{"compound": "LaYPS", "space_group": "R3m, No. 160", "method": "DFT (r2SCAN)", "e-ph resistivity at 300 K (I ∥ ab) [μΩ-cm]": 16.94, "phonon-limited resistivity along the c axis at 300 K [μΩ-cm]": 16.46, "electron-phonon coupling constant λ": 0.268, "electron mean free path λ (300 K) [nm]": 10.78}
{"compound": "Ti2ZrZn3", "space_group": "P4/mmm", "system": "on the lattice of Ti2NbZn3", "method": "DFT (r2SCAN)", "remark": "doubtful", "e-ph resistivity at 300 K (I ∥ ab) [μΩ-cm]": 19.05}